Calculated properties

Within DFT (PBEsol), HfPtSi (Pnma) is found to have a G_VRH of 111.5 GPa, a Hill Young's modulus EH of 284.1 GPa, a VRH Poisson's ratio of 0.274, an aggregate compressional wave velocity VP of 5.038 km/s, a speed of sound (shear waves, polycrystal) of 2.810 km/s and a Debye temperature ΘD from the average sound velocity of 371.6 K.

Within DFT (PBEsol), Mg3ZnSi2O8 (R-3m) is found to have a G_VRH of 107.6 GPa, a Hill Young's modulus EH of 270.7 GPa, an elastic stiffness constant C11 of 334.4 GPa, an elastic stiffness constant C12 of 121.5 GPa and an elastic stiffness constant C13 of 105.9 GPa.